CdPb$_{4}$S$_{5}$ in I4 by PBEsol → formation energy -0.5 eV/atom
Ir$_{2}$TiCa in P4/mmm by MS-PBEl (remark: doubtful: it includes the strain energy of another functional's geometry) → formation energy -0.5 eV/atom
Fr2AsP2 in Fmmm by PBEsol → formation energy -0.4 eV/atom
MoAs$_{2}$ in C2/m, initial structure: C2 by LDA (remark: doubtful: it includes the strain energy of another functional's geometry) → formation energy -0.3 eV/atom